Simulation summary

Task: estimate the r²SCAN+rVV10 result for the (130) surface of KBi2CuS4 [Cmc21].
Answer: E$_{vac}$ − E$_{VBM}$ 4.43 eV

Q: What does r²SCAN+rVV10 give for K$_3$Ge(OH)S$_3$·H$_2$O(001) [P$\bar{1}$, triclinic]?
A: The E$_{vac}$ − E$_{VBM}$ is 4.69 eV.

Q: What does r²SCAN+rVV10 give for normal spinel MgIn$_2$S$_4$(100)?
A: The E$_{vac}$ − E$_{VBM}$ is 6.14 eV.

Task: estimate the r²SCAN result for Y$_3$BiO$_6$(0001) [R$\bar{3}$, rhombohedral].
Answer: E$_{vac}$ − E$_{VBM}$ 4.02 eV

Q: What does r²SCAN give for SrNdCuS$_3$(101) [Pnma, orthorhombic] (remark: 4f levels left out)?
A: The E$_{vac}$ − E$_{VBM}$ is 4.84 eV.

Q: What does r²SCAN+U give for the (001) surface of Rb2MgV2O7 [P-421m]?
A: The E$_{vac}$ − E$_{VBM}$ is 4.50 eV.

Q: What does r²SCAN give for the (001) surface of TaNbO4 [C2/m]?
A: The E$_{vac}$ − E$_{VBM}$ is 5.51 eV.

Task: estimate the r²SCAN result for CdAlBiTe(010) [Pmn2$_1$, orthorhombic].
Answer: E$_{vac}$ − E$_{VBM}$ 4.75 eV

Task: estimate the r²SCAN result for La$_2$Ga$_4$O$_9$(201) [Pbam, orthorhombic].
Answer: E$_{vac}$ − E$_{VBM}$ 6.01 eV

Task: estimate the r²SCAN result for the (0001) surface of SrLa4Si3O13 [P-3].
Answer: E$_{vac}$ − E$_{VBM}$ 5.31 eV

Q: What does r²SCAN give for CaZrO$_3$(11$\bar{2}$0) [R3c, rhombohedral]?
A: The E$_{vac}$ − E$_{VBM}$ is 6.18 eV.

Q: What does r²SCAN+U give for a (110)-oriented surface of kosmochlor (NaCrSi$_2$O$_6$)?
A: The E$_{vac}$ − E$_{VBM}$ is 6.20 eV.